With transition-state theory on RPBE with r2SCAN+rVV10's prefactor, we obtain for an isolated Fe adatom on Ta(110) (remark: the same calculation in r2SCAN+rVV10 missed its lab check on barriers; functionals disagree on its spin) a rate per path of hopping in the easiest direction (25 °C) of 36000 s⁻¹, a rate per path of hopping in the easiest direction (100 °C) of 1.3e+06 s⁻¹, a rate per path of hopping in the easiest direction (250 °C) of 8.2e+07 s⁻¹ and a rate per path of hopping in the easiest direction (400 °C) of 8.1e+08 s⁻¹.
With transition-state theory on r2SCAN+rVV10, we obtain for a lone Sb atom adsorbed on H-covered Si(100)-2×1 (two H per dimer, one on each Si atom) (remark: this method missed its lab check on barriers; the search for paths was incomplete; a lower route may have been missed) a rate per path of hopping in the easiest direction (25 °C) of 4.8e-21 s⁻¹, a rate per path of hopping in the easiest direction (100 °C) of 2.2e-14 s⁻¹, a rate per path of hopping in the easiest direction (250 °C) of 8.9e-07 s⁻¹ and a rate per path of hopping in the easiest direction (400 °C) of 0.015 s⁻¹.
Calculations on a single Mo adatom on Ag(111) under 1.5% of biaxial tension with transition-state theory on r2SCAN+rVV10 (remark: not checked against measurements; only a scale, as the barrier is under 3 kT) yield a rate per path of hopping in the easiest direction (25 °C) of 2.8e+11 s⁻¹, a rate per path of hopping in the easiest direction (100 °C) of 3.8e+11 s⁻¹, a rate per path of hopping in the easiest direction (250 °C) of 5.2e+11 s⁻¹ and a rate per path of hopping in the easiest direction (400 °C) of 6.3e+11 s⁻¹.
With transition-state theory on r2SCAN+rVV10, we obtain for an isolated Zn adatom on Cu(111) (remark: this method missed its lab check on barriers; only a scale, as the barrier is under 3 kT) a rate per path of hopping in the easiest direction (25 °C) of 1.9e+11 s⁻¹, a rate per path of hopping in the easiest direction (100 °C) of 2.9e+11 s⁻¹, a rate per path of hopping in the easiest direction (250 °C) of 4.7e+11 s⁻¹ and a rate per path of hopping in the easiest direction (400 °C) of 6.2e+11 s⁻¹.
Calculations on an adsorbed Pt monomer on Au(111) stretched biaxially by 1.5% with transition-state theory on RPBE with r2SCAN+rVV10's prefactor (remark: not checked against measurements; only a scale, as the barrier is under 3 kT) yield a rate per path of hopping in the easiest direction (400 °C) of 1.3e+11 s⁻¹.
With transition-state theory on r2SCAN+rVV10 with rev-vdW-DF2's prefactor, we obtain for an isolated Ni adatom on clean β-Mo2N(001) (remark: this method missed its lab check on barriers; the slab's magnetism may be an artefact) a rate per path of hopping in the easiest direction (25 °C) of 1.5e-05 s⁻¹, a rate per path of hopping in the easiest direction (100 °C) of 0.040 s⁻¹, a rate per path of hopping in the easiest direction (250 °C) of 330 s⁻¹ and a rate per path of hopping in the easiest direction (400 °C) of 49000 s⁻¹.
Calculations on a single Na adatom on diamond(111), with one H on each top C atom with transition-state theory on HSE06//r2SCAN+rVV10 (remark: the same calculation in r2SCAN+rVV10 missed its lab check on barriers; a barrier under about 0.01 eV isn't resolved; the prefactor is assumed, and may be tenfold off; only a scale, as the barrier is under 3 kT) yield a rate per path of hopping in the easiest direction (25 °C) of 5.1e+12 s⁻¹, a rate per path of hopping in the easiest direction (100 °C) of 6.7e+12 s⁻¹, a rate per path of hopping in the easiest direction (250 °C) of 9.8e+12 s⁻¹ and a rate per path of hopping in the easiest direction (400 °C) of 1.3e+13 s⁻¹.
Calculations on a single Zn_ad on clean Al2O3(0001) (α phase) with transition-state theory on rev-vdW-DF2 with r2SCAN+rVV10's prefactor (remark: the same calculation in r2SCAN+rVV10 missed its lab check on barriers) yield a rate per path of hopping in the easiest direction (25 °C) of 3.2e+10 s⁻¹ and a rate per path of hopping in the easiest direction (100 °C) of 8.1e+10 s⁻¹.
With transition-state theory on HSE06//r2SCAN+rVV10 with r2SCAN+rVV10's prefactor, we obtain for an isolated Mn adatom on monolayer WSe2 under 3% biaxial tensile strain (remark: the same calculation in r2SCAN+rVV10 missed its lab check on barriers) a rate per path of hopping in the easiest direction (25 °C) of 3.1e+08 s⁻¹, a rate per path of hopping in the easiest direction (100 °C) of 2e+09 s⁻¹, a rate per path of hopping in the easiest direction (250 °C) of 1.8e+10 s⁻¹ and a rate per path of hopping in the easiest direction (400 °C) of 5.9e+10 s⁻¹.
With transition-state theory on RPBE with r2SCAN+rVV10's prefactor, we obtain for an isolated Al adatom on W(100) (remark: the same calculation in r2SCAN+rVV10 missed its lab check on barriers) a rate per path of hopping in the easiest direction (25 °C) of 3.1e-09 s⁻¹, a rate per path of hopping in the easiest direction (100 °C) of 6.2e-05 s⁻¹, a rate per path of hopping in the easiest direction (250 °C) of 5.1 s⁻¹ and a rate per path of hopping in the easiest direction (400 °C) of 2700 s⁻¹.